polycrystalline fcc Ir interconnect with a 1 nm non-conducting liner, trench twice as deep as wide, 295 K, diffuse walls, grain length three times the conductor's width
functional: r2SCAN + a Boltzmann-Landauer line model
remark: not checked against measurements; some of the line model's inputs missed their lab checks; the functionals differ widely on the bulk resistivity
resistance per length (12 nm wide trench): 400 Ω/μm

polycrystalline fcc Al interconnect with a 1 nm non-conducting liner, trench twice as deep as wide, 295 K, diffuse walls, grain length three times the conductor's width
functional: PBEsol + a Boltzmann-Landauer line model
remark: not checked against measurements; some of the line model's inputs missed their lab checks
resistance per length (12 nm wide trench): 302 Ω/μm

polycrystalline C54 TiSi2 interconnect line with a 0.5 nm nonconducting liner, trench twice as deep as wide, 295 K, diffuse walls, grains as long as the conductor is wide
functional: LAK + a Boltzmann-Landauer line model
remark: not checked against measurements; some of the line model's inputs missed their lab checks
resistance per length (8 nm wide trench): 4780 Ω/μm
resistance per length (10 nm wide trench): 2430 Ω/μm
resistance per length (15 nm wide trench): 753 Ω/μm
resistance per length (20 nm wide trench): 341 Ω/μm
resistance per length (50 nm wide trench): 33.1 Ω/μm

polycrystalline CsCl-type IrAl line with an insulating liner 1 nm thick, trench twice as deep as wide, 295 K, diffuse walls, grain length a third of the conductor's width
functional: PBEsol with spin–orbit coupling + a Boltzmann-Landauer line model
remark: not checked against measurements; some of the line model's inputs missed their lab checks; the functionals differ widely on the bulk resistivity; the grain boundaries' resistance may not be converged
resistance per length (12 nm wide trench): 12100 Ω/μm

polycrystalline fluorite CoSi2 interconnect line with a 2 nm nonconducting liner, trench twice as deep as wide, 295 K, diffuse walls, grains as long as the conductor is wide
functional: r2SCAN + a Boltzmann-Landauer line model
remark: not checked against measurements; some of the line model's inputs missed their lab checks; the grain boundaries' resistance may not be converged; a grain boundary is taken without spin, though a magnetic state lies lower; the grain boundaries' resistance may depend on the cell
resistance per length (10 nm wide trench): 5350 Ω/μm
resistance per length (15 nm wide trench): 1160 Ω/μm
resistance per length (20 nm wide trench): 448 Ω/μm
resistance per length (50 nm wide trench): 33.6 Ω/μm

a polycrystalline CsCl-type RuAl interconnect line with a 1 nm nonconducting liner, trench twice as deep as wide, 295 K, diffuse walls, grain length three times the conductor's width
functional: LAK + a Boltzmann-Landauer line model
remark: not checked against measurements; some of the line model's inputs missed their lab checks; the grain boundaries' resistance may not be converged; a grain boundary is taken without spin, though a magnetic state lies lower; another form of a grain boundary would change it
resistance per length (12 nm wide trench): 754 Ω/μm

a polycrystalline L12 Al3Sc interconnect line with a 1 nm nonconducting liner, trench twice as deep as wide, 295 K, diffuse walls, grain length a third of the conductor's width
functional: LAK + a Boltzmann-Landauer line model
remark: not checked against measurements; some of the line model's inputs missed their lab checks; the grain boundaries' resistance may depend on the cell
resistance per length (12 nm wide trench): 3120 Ω/μm

polycrystalline fluorite NiSi2 interconnect line with a 1 nm nonconducting liner, trench twice as deep as wide, 295 K, diffuse walls, no grain boundaries
functional: LAK + a Boltzmann-Landauer line model
remark: not checked against measurements; some of the line model's inputs missed their lab checks
resistance per length (12 nm wide trench): 1050 Ω/μm

a polycrystalline hcp Ru interconnect line with a 0.5 nm nonconducting liner, trench twice as deep as wide, 295 K, diffuse walls, grains as long as the conductor is wide
functional: r2SCAN + a Boltzmann-Landauer line model
remark: not checked against measurements; some of the line model's inputs missed their lab checks; the functionals differ widely on the bulk resistivity; the grain boundaries' resistance may not be converged
resistance per length (8 nm wide trench): 2000 Ω/μm
resistance per length (10 nm wide trench): 1050 Ω/μm
resistance per length (15 nm wide trench): 341 Ω/μm
resistance per length (20 nm wide trench): 161 Ω/μm
resistance per length (50 nm wide trench): 17.6 Ω/μm

polycrystalline CsCl-type NiAl line with an insulating liner 2 nm thick, trench twice as deep as wide, 295 K, diffuse walls, grains as long as the conductor is wide
functional: r2SCAN + a Boltzmann-Landauer line model
remark: not checked against measurements; some of the line model's inputs missed their lab checks; the grain boundaries' resistance may not be converged; the grain boundaries' resistance may depend on the cell
resistance per length (10 nm wide trench): 2460 Ω/μm
resistance per length (15 nm wide trench): 562 Ω/μm
resistance per length (20 nm wide trench): 225 Ω/μm
resistance per length (50 nm wide trench): 18.3 Ω/μm